DFT results

compound; symmetry; measured; method; elastic Debye temperature [K]
tetragonal ScIn2AlN4; P4/mmm; -; PBEsol; 644.2
InAl5P6; C222; -; PET-MAD-S 1.6+D3(BJ) (machine-learned potential); 468.8
Ca3CoC4; C2/m; -; r2SCAN; 440.4
orthorhombic IrCoZn6; Pmm2; -; r2SCAN; 317.1
rhombohedral B2AsSb; R3m; -; PBEsol; 547.8
hexagonal LuGa2; P6/mmm; -; PBEsol; 293.5
cubic FeH3; Pm-3m; -; WC; 1015
AuCoS2; P2/c; -; r2SCAN; 327.8
Ba4CuAuSi6; Fmm2; -; PBEsol; 311.9
orthorhombic Al6P4SbAs; C222; -; PET-OMAD-S (machine-learned potential); 415.2
tetragonal KNaPo; P4/nmm; -; PBEsol; 147.7
CaCuAs; P-6m2; -; LDA; 370.4
monoclinic MgHg2Te3; Cc; -; PBEsol; 145.2
monoclinic Ba2VO3; C2/m; -; PET-OMat-S (machine-learned potential); 354.7
orthorhombic Zn2PtO4; Cmmm; -; PBEsol; 368.4
monoclinic Sr2YScAg4Zn4; C2/m; -; PBEsol; 199.1
monoclinic Ba2HfBiO6; C2/m; -; SevenNet-l3i5 (machine-learned potential); 354.3
monoclinic NbO2; C2/m; NbO2 (tetragonal, I41/a): Debye temperature = 594.8 K (296 K, from elastic constants, Hill average of measured single-crystal constants); MACE-MPA-0 (machine-learned potential); 399.0
orthorhombic GaVO4; Pnc2; -; PBEsol; 562.2
tetragonal BiNbO4; I4_1/amd; -; PBEsol; 306.9
orthorhombic TiTaGe2Si2; F222; -; r2SCAN; 509.1
orthorhombic Hf4C3S; Cmmm; -; r2SCAN; 501.9
Ta2Nb3Au; Cmmm; -; PBEsol; 289.8
monoclinic NaLiMnS2; Cm; -; HSE06; 357.9